We ran r2SCAN on EuMgF$_{4}$ [Cmcm] and found that its ΔH$_{f}$ is -3.91 eV per atom.
When Ca$_{3}$Au$_{3}$Zn$_{8}$ [Immm] is calculated with r2SCAN, the electronic density of states N(E$_{F}$) with SO coupling is 0.41 per eV per atom.
We ran r2SCAN on Mg$_{3}$ZrNi$_{8}$ [R3m] and found that its average Bader charge of Mg is 1.58 e, its average Bader charge of Zr is 1.49 e and its average Bader charge of Ni is -0.78 e.
We ran r2SCAN on Y$_{4}$HfCo$_{5}$ [P4/mmm] and found that its ΔH$_{f}$ is -0.15 eV per atom.
When lanthanum dioxycarbonate (La$_{2}$O$_{2}$(CO$_{3}$)) [Cmcm] is calculated with r²SCAN + spin-orbit coupling, the hole-band spin splitting is 0.00 meV, the α (VB spin splitting) is 0.00 eV Å, the conduction band spin-splitting energy is 0.00 meV and the k-linear conduction-band spin-splitting coefficient is 0.00 eV Å.
When SrIn$_{2}$(P$_{2}$O$_{7}$)$_{2}$ [C2/c] is calculated with r2SCAN, the energy above the ground-state hull is 0.0 meV per atom, the E$_{coh}$ is 5.33 eV per atom and the volumetric mass density is 4.02 g/cc.
When VMnGe [P-62m] is calculated with r2SCAN, the calculated E$_{g}$ is 0.00 eV.
When LiBeBr$_{3}$ [P2$_{1}$/m] is calculated with r²SCAN+rVV10, the distance between the nearest beryllium and bromine atoms is 2.14 Å and the distance between the nearest lithium and bromine atoms is 2.53 Å.
We ran r2SCAN on CaLa$_{2}$YS$_{4}$ [P2/m] and found that its hyperbolic window width is 0.00 eV and its mean imaginary part of the interband dielectric function from 800 to 2500 nm is 10.
We ran r²SCAN + spin-orbit coupling on Na$_{2}$Cr$_{2}$VSe$_{6}$ [C2/m] and found that its MAE/V is 0.087 MJ/m³, its MAE is 0.044 meV per magnetic atom and its spin magnetization is 0.34 T.
When Rb$_{5}$Hg$_{19}$ [I4/m] is calculated with r2SCAN, the electronic density of states N(E$_{F}$) with SO coupling is 0.33 per eV per atom.
We ran r2SCAN on LaGa$_{6}$ [P4/nbm] and found that its volumetric mass density is 6.50 g/cc.